crystal & space group & case & method & remark & solute–vacancy binding energy (positive = attractive) [eV] \\
\hline
tetragonal N2 Ta1 Ti1 & I41/amd & vacancy-mediated migration of Rh, alloy with ordered site occupancy, diffusing atom at a N lattice site, forming a pair with a missing N atom & RPBE on r²SCAN geometries & not checked against measurements & 0.45 \\
OsAl & Pm-3m & Si migration by the vacancy mechanism, on Al's site, paired with a vacancy of Al & optB86b-vdW on r²SCAN geometries & not checked against measurements; in the lowest pair an atom of Os has filled the Al vacancy and left its own site empty & 0.00 \\